r2SCAN predicts that BaMgIrO6 (barium magnesium iridium oxide) in P312, #149 has a magnitude of the Ir spin magnetic moment with spin-orbit coupling of 0.27 μB.
r2SCAN predicts that BaNiPu2S4 (barium nickel plutonium sulfide) in Cmcm, #63 has a magnitude of the Ni spin magnetic moment with spin-orbit coupling of 0.27 μB and a magnitude of the Pu spin magnetic moment with spin-orbit coupling of 4.54 μB.
r2SCAN+U gives Ag2CuPuO6 in C2/m a magnitude of the Cu spin magnetic moment with spin-orbit coupling of 0.32 μB, a magnitude of the Pu spin magnetic moment with spin-orbit coupling of 1.19 μB and a net spin magnetisation including spin-orbit coupling of 0.98 μB per formula unit.
r2SCAN+rVV10 gives Li2PbRuCl8 (lithium lead ruthenium chloride) in P-1, #2 a magnitude of the Ru spin magnetic moment with spin-orbit coupling of 1.26 μB.
r2SCAN predicts that Ca2NiPt4Sb3 in P-4m2 has a magnitude of the Ni spin magnetic moment with spin-orbit coupling of 0.87 μB.
r2SCAN+rVV10 gives InTiTe2 (indium titanium telluride) in R3m, #160 a magnitude of the Ti spin magnetic moment with spin-orbit coupling of 0.88 μB.
r2SCAN+U predicts that CuZnPu2O8 (copper zinc plutonium oxide) in Cmmm, #65 has a magnitude of the Cu spin magnetic moment with spin-orbit coupling of 0.61 μB and a magnitude of the Pu spin magnetic moment with spin-orbit coupling of 1.77 μB.
r2SCAN gives Mg2PuIrO8 (magnesium plutonium iridium oxide) in Cmmm, #65 a magnitude of the Pu spin magnetic moment with spin-orbit coupling of 1.14 μB and a magnitude of the Ir spin magnetic moment with spin-orbit coupling of 0.69 μB.
r2SCAN predicts that Pa4CmO10 in R-3m has a magnitude of the Pa spin magnetic moment with spin-orbit coupling of 0.31 μB and a Cm spin moment magnitude (with SOC) of 6.28 μB.
r2SCAN predicts that Rb2PuSi3O9 in P63/m has a magnitude of the Pu spin magnetic moment with spin-orbit coupling of 3.40 μB and a net spin magnetisation including spin-orbit coupling of 3.84 μB per formula unit.
r2SCAN+U predicts that Bi2CuTiO6 (bismuth copper titanium oxide) in P2_1/c, #14 has a magnitude of the Cu spin magnetic moment with spin-orbit coupling of 0.70 μB.
r2SCAN gives Ba2NpVS6 (barium neptunium vanadium sulfide) in C2/m, #12 a magnitude of the Np spin magnetic moment with spin-orbit coupling of 2.36 μB, a magnitude of the V spin magnetic moment with spin-orbit coupling of 1.50 μB and a net spin magnetisation including spin-orbit coupling of 3.88 μB per formula unit.
r2SCAN gives IrPd12Pt3 intermetallic in P4/mmm, #123 a magnitude of the Ir spin magnetic moment with spin-orbit coupling of 0.17 μB, a magnitude of the Pd spin magnetic moment with spin-orbit coupling of 0.12 μB, a magnitude of the Pt spin magnetic moment with spin-orbit coupling of 0.13 μB and a net spin magnetisation including spin-orbit coupling of 1.87 μB per formula unit.
r2SCAN gives RbBaPuO4 in I4mm a magnitude of the Pu spin magnetic moment with spin-orbit coupling of 2.55 μB.
r2SCAN+U predicts that SrFeSn(PO4)3 in R-3, #148 has a magnitude of the Fe spin magnetic moment with spin-orbit coupling of 4.08 μB.
r2SCAN predicts that MnRuIrAl intermetallic in F-43m, #216 has a magnitude of the Mn spin magnetic moment with spin-orbit coupling of 3.43 μB.
r2SCAN gives MoMnIrGe (molybdenum manganese iridium germanide) in F-43m, #216 a magnitude of the Mo spin magnetic moment with spin-orbit coupling of 0.96 μB, a magnitude of the Mn spin magnetic moment with spin-orbit coupling of 3.20 μB and a net spin magnetisation including spin-orbit coupling of 2.08 μB per formula unit.
r2SCAN predicts that MnPt8 intermetallic in Immm, #71 has a magnitude of the Mn spin magnetic moment with spin-orbit coupling of 4.04 μB.
r2SCAN predicts that Fe2Co3Pt3 intermetallic in Pmmm, #47 has a magnitude of the Fe spin magnetic moment with spin-orbit coupling of 3.28 μB, a magnitude of the Pt spin magnetic moment with spin-orbit coupling of 0.37 μB and a net spin magnetisation including spin-orbit coupling of 13.23 μB per formula unit.
r2SCAN predicts that WFe3Pd12 intermetallic in P4/mmm, #123 has a magnitude of the Fe spin magnetic moment with spin-orbit coupling of 3.63 μB.
r2SCAN+rVV10 predicts that 4Ha-TaSe2 has a magnitude of the Ta spin magnetic moment with spin-orbit coupling of 0.27 μB and a net spin magnetisation including spin-orbit coupling of 0.53 μB per formula unit.
r2SCAN+U gives FeSnWO6 (iron tin tungsten oxide) in C2/c, #15 a magnitude of the Fe spin magnetic moment with spin-orbit coupling of 3.49 μB.
r2SCAN+U predicts that BaSrNbWO6 in F-43m, #216 has a magnitude of the W spin magnetic moment with spin-orbit coupling of 1.27 μB.
r2SCAN predicts that Ta2VFe5B2 (tantalum vanadium iron boride) in P4/mbm, #127 has a magnitude of the V spin magnetic moment with spin-orbit coupling of 0.61 μB and a net spin magnetisation including spin-orbit coupling of 0.37 μB per formula unit.
r2SCAN+U predicts that Rb4Ac3PuO8 in R-3m has a magnitude of the Pu spin magnetic moment with spin-orbit coupling of 4.31 μB.
r2SCAN predicts that Ac2MnO2Se2 in P-4m2, #115 has a magnitude of the Mn spin magnetic moment with spin-orbit coupling of 4.23 μB.
r2SCAN predicts that CeV2O6(IO3) in Pbcm, #57 has a magnitude of the Ce spin magnetic moment with spin-orbit coupling of 0.82 μB.
r2SCAN gives Sr2RhTeO6 in C2/m, #12 a magnitude of the Rh spin magnetic moment with spin-orbit coupling of 0.62 μB.
r2SCAN predicts that VW2Ir9 in P4/mmm has a magnitude of the V spin magnetic moment with spin-orbit coupling of 1.07 μB and a net spin magnetisation including spin-orbit coupling of 0.88 μB per formula unit.
r2SCAN gives FeSb3 skutterudite a magnitude of the Fe spin magnetic moment with spin-orbit coupling of 1.71 μB.
r2SCAN gives Hf4AlBi2 intermetallic in I4/mcm, #140 a magnitude of the Hf spin magnetic moment with spin-orbit coupling of 0.24 μB and a net spin magnetisation including spin-orbit coupling of 1.88 μB per formula unit.
r2SCAN predicts that Ba2Be2PuO6 (barium beryllium plutonium oxide) in R-3m, #166 has a magnitude of the Pu spin magnetic moment with spin-orbit coupling of 3.37 μB and a net spin magnetisation including spin-orbit coupling of 3.84 μB per formula unit.